At the r2SCAN+rVV10 level, Tl3OF (space group P21/m) shows a F 2p orbital occupancy per atom of 5.6 and an occupied F 2p band center relative to the valence band maximum of -4.49 eV. At the r2SCAN meta-GGA level, Sc₆TeO₁₂ (space group R3̄) shows an O 2p orbital occupancy per atom of 5.0 and an occupied O 2p band center relative to the valence band maximum of -1.92 eV. At the r2SCAN meta-GGA level, Ag₅Zn₂Sn (space group I4/mmm) shows an Ag 4d orbital occupancy per atom of 9.8, a silver 4d band centre (filled states only, Fermi level at zero) of -5.29 eV, a Zn 3d orbital occupancy per atom of 10, a zinc 3d band centre (filled states only, Fermi level at zero) of -7.75 eV, a Sn 5s orbital occupancy per atom of 1.6 and a tin 5s band centre (filled states only, Fermi level at zero) of -7.97 eV. According to r2SCAN meta-GGA, Fe₂Pd₈In (space group C2/m) has an In 5p orbital occupancy per atom of 2.1 and an indium 5p band centre (filled states only, Fermi level at zero) of -3.61 eV. According to r2SCAN+rVV10, C₈H₂₄F₆N₂Tc (space group R3̄) has a N 2p orbital occupancy per atom of 2.4, an occupied N 2p band center relative to the valence band maximum of -6.44 eV, a H 1s orbital occupancy per atom of 0.6, an occupied H 1s band center relative to the valence band maximum of -5.61 eV, a Tc 4d orbital occupancy per atom of 4.5 and an occupied Tc 4d band center relative to the valence band maximum of -3.17 eV. At the r2SCAN meta-GGA level, RhIrPt (space group P3m1) shows a Rh 4d orbital occupancy per atom of 8.1, a rhodium 4d band centre (filled states only, Fermi level at zero) of -3.15 eV, an Ir 5d orbital occupancy per atom of 7.8, an iridium 5d band centre (filled states only, Fermi level at zero) of -3.76 eV, a Pt 5d orbital occupancy per atom of 8.9 and a platinum 5d band centre (filled states only, Fermi level at zero) of -3.92 eV. According to r2SCAN meta-GGA, HoRe₂ (space group P6₃/mmc) has a Ho 5d orbital occupancy per atom of 2.2, a holmium 5d band centre (filled states only, Fermi level at zero) of -2.38 eV, a Re 5d orbital occupancy per atom of 5.9 and a rhenium 5d band centre (filled states only, Fermi level at zero) of -2.79 eV. At the r2SCAN meta-GGA level, K14In4O13 (space group P21/c) shows a K 3p orbital occupancy per atom of 6.0, an occupied K 3p band center relative to the valence band maximum of -12.62 eV, an In 5s orbital occupancy per atom of 0.7, an occupied In 5s band center relative to the valence band maximum of -4.94 eV, an In 5p orbital occupancy per atom of 0.9 and an occupied In 5p band center relative to the valence band maximum of -1.72 eV. At the r2SCAN meta-GGA level, Ca3Pt3Al (space group Cmcm) shows a Pt 5d orbital occupancy per atom of 9.3, a platinum 5d band centre (filled states only, Fermi level at zero) of -3.42 eV, an Al 3p orbital occupancy per atom of 2.4 and an aluminum 3p band centre (filled states only, Fermi level at zero) of -3.35 eV. According to r2SCAN+U, RbMnCrF₆ (space group P312) has a Rb 4p orbital occupancy per atom of 6.0, an occupied Rb 4p band center relative to the valence band maximum of -8.82 eV, a Mn 3d orbital occupancy per atom of 5.1, an occupied Mn 3d band center relative to the valence band maximum of -1.62 eV, a Cr 3d orbital occupancy per atom of 3.9 and an occupied Cr 3d band center relative to the valence band maximum of -2.50 eV. At the r2SCAN+rVV10 level, MnTi₂Te₆ (space group P3̄m1) shows a Mn 3d orbital occupancy per atom of 5.5, a manganese 3d band centre (filled states only, Fermi level at zero) of -3.61 eV, a Ti 3d orbital occupancy per atom of 2.8, a titanium 3d band centre (filled states only, Fermi level at zero) of -2.39 eV, a Te 5s orbital occupancy per atom of 1.9 and a tellurium 5s band centre (filled states only, Fermi level at zero) of -11.32 eV. According to r2SCAN meta-GGA, TiTcFeSb (space group F-43m) has a Ti 3d orbital occupancy per atom of 2.9, an occupied Ti 3d band center relative to the valence band maximum of -2.52 eV, a Tc 4d orbital occupancy per atom of 6.6, an occupied Tc 4d band center relative to the valence band maximum of -2.57 eV, a Fe 3d orbital occupancy per atom of 7.1 and an occupied Fe 3d band center relative to the valence band maximum of -1.81 eV. At the r2SCAN meta-GGA level, La₂₁Fe₈Sn₇C₁₂ (space group Fm3̄m) shows a La 5d orbital occupancy per atom of 2.0, a lanthanum 5d band centre (filled states only, Fermi level at zero) of -1.97 eV, a La 4f orbital occupancy per atom of 0.1, a lanthanum 4f band centre (filled states only, Fermi level at zero) of -1.54 eV, a Fe 3d orbital occupancy per atom of 6.6 and an iron 3d band centre (filled states only, Fermi level at zero) of -2.64 eV. According to r2SCAN meta-GGA, Ti₆VBi (space group Amm2) has a Ti 3d orbital occupancy per atom of 3.0, a titanium 3d band centre (filled states only, Fermi level at zero) of -1.25 eV, a V 3d orbital occupancy per atom of 3.9, a vanadium 3d band centre (filled states only, Fermi level at zero) of -1.41 eV, a Bi 6s orbital occupancy per atom of 1.6 and a bismuth 6s band centre (filled states only, Fermi level at zero) of -12.18 eV. At the r2SCAN meta-GGA level, BaYBO₄ (space group P2₁/m) shows an O 2p orbital occupancy per atom of 5.0 and an occupied O 2p band center relative to the valence band maximum of -2.03 eV. According to r2SCAN+rVV10, AcSbOS₂ (space group P4/nmm) has a Sb 5p orbital occupancy per atom of 2.0, an occupied Sb 5p band center relative to the valence band maximum of -3.59 eV, an O 2p orbital occupancy per atom of 4.6, an occupied O 2p band center relative to the valence band maximum of -2.09 eV, a S 3p orbital occupancy per atom of 4.6 and an occupied S 3p band center relative to the valence band maximum of -2.43 eV.